Calculated properties

β-quartz SiO$_2$ by r2SCAN meta-GGA (remark: doubtful: it includes the strain energy of another functional's geometry) -> total energy with respect to the P1 structure -43.36 meV atom⁻¹